{"formula": "TaCo2Ni", "sg": "P4/mmm, tetragonal", "case": "neutral Ta antisite on the Ni site (TaNi), 32-atom cell, from the pure elements", "xc": "SevenNet-0 (machine-learned potential)", "formation energy E_f [eV]": 0.38}
{"formula": "super-Cmcm indium antimonide (110)", "case": "4.3 Å film", "xc": "DFT-LDA", "remark": "doubtful: the cells may differ in a second way, such as a distortion that only some of them made, so their differences needn't come from the stated change", "workfunction [eV]": 4.83, "observed": "InSb (F-43m): work function 4.75 eV (single crystal, (110) face, n-type)"}
{"formula": "K2CuNiF6", "sg": "I4/mmm, tetragonal", "case": "Ba on the K site (BaK), 1 in 6", "xc": "DFT (PBEsol)", "total magnetic moment per cell [μB]": 4, "highest spin magnetic moment among all atomic sites [μB]": 1.459}
{"formula": "Sc5FeZn4", "sg": "P4/mmm, tetragonal", "case": "Al on the Zn site (AlZn) (next to 8 Sc and 6 Zn), 1 in 16", "xc": "r2SCAN meta-GGA", "substitution energy [eV]": -0.14}
{"formula": "HfCoNiIn", "sg": "F-43m", "xc": "HSE06 hybrid DFT", "remark": "doubtful: it includes the strain energy of another functional's geometry", "ΔEf [eV per atom]": -0.50}
{"formula": "Y5AuSe4", "sg": "I4/m, tetragonal", "case": "La on the Y site (LaY) (next to 2 Au and 4 Se), 1 in 20", "xc": "r2SCAN meta-GGA", "unit-cell edge length a [Å]": 9.206, "cell length c [Å]": 5.838, "average bond length at the dopant site (6 nearest neighbors) [Å]": 2.999, "relative change in volume per atom [%]": 0.882}
{"formula": "CsIF (101)", "sg": "I4/mmm, tetragonal", "case": "8.5 Å film", "xc": "EV93", "electron affinity [eV]": 1.99}
{"formula": "La5GaSe4 (100)", "sg": "I4/m, tetragonal", "case": "9.6 Å film", "xc": "HISS", "workfunction [eV]": 2.50}